Simulation summary

Task: estimate the mBJ result for Ba3Ti2PbO9 in Amm2, #38 (at 4 GPa) (remark: doubtful).
Answer: harmonic average of the effective mass of holes over crystal directions 1.775 mₑ

Task: estimate the DFT-r2SCAN result for YSc2Al2As5 in R3m, #160.
Answer: DOS within ~0.2 eV of EF 0.130 states/eV per atom

Q: What does PET-OMat-S (machine-learned potential) give for SnAs2Se4 in I-4m2, #119?
A: The min. optical phonon freq. at Γ (imag. as negative) is -147.9 cm⁻¹.

Q: What does PET-OMat-S (machine-learned potential) give for W2ReO9 in P4/mmm, #123?
A: The second-order elastic constant C44 is 71.36 GPa.

Q: What does PET-OMat-S (machine-learned potential) give for Ni6SbSe2 in I4mm?
A: The bulk elastic modulus is 118 GPa.

Q: What does DFT-PBEsol give for MoGeSi in Cmcm, #63 (-1% biaxial strain in the (010) plane)?
A: The DOS within ~0.2 eV of EF is 0.148 states/eV per atom.

Task: estimate the DFT-PBEsol result for YSc2AlN4 in I4/mmm (+1% uniaxial strain along [100]) (remark: doubtful: the gap is so narrow that the bands may be inverted).
Answer: electron band mass 0.23 mₑ

Q: What does DFT (LDA) give for B1 LiCl?
A: The harmonic average of the effective mass of holes over crystal directions is 1.200 mₑ.

Q: What does DFT-PBE give for Mg3CTe in Pm-3m (-1.6% biaxial strain in the (001) plane)?
A: The E(ε) − E(0) is 4.481 meV/atom and the direction-averaged in-plane stress σip (positive for tension) is -2.317 GPa.

Q: What does DFT-PBEsol give for ordered Mg0.5Cd0.5Te in P3m1, #156 (at 8 GPa)?
A: The one-third of the trace of the high-frequency dielectric tensor is 6.905 and the polarization-averaged long-wavelength refractive index is 2.628.

Q: What does DFT-PBEsol give for GeSi2C2Sn in P3m1, #156?
A: The formation energy from the elements is 0.47 eV per atom.

Task: estimate the optB88-vdW result for GaAl7As4Sb4 in Cm, #8 (+1.5% biaxial strain in the (100) plane).
Answer: electron band mass 0.10 mₑ

Q: What does DFT-PBE give for Sr2HfNbO6 in P4/mmm, #123?
A: The V/N is 13.9 Å³/atom.

Task: estimate the HSE06@PBE result for Pb3ZrSn2O9 in Pmm2, #25.
Answer: calculated Eg (direct) 3.358 eV

Task: estimate the AM05 result for AlInO3 in R3c, #161 (+1.6% biaxial strain in the (0001) plane, other dimensions held).
Answer: calculated VBM–CBM gap 2.23 eV

Q: What does PET-OMat-S (machine-learned potential) give for MnFeAl2 in P4/mmm, #123?
A: The V/N is 12.3 Å³/atom.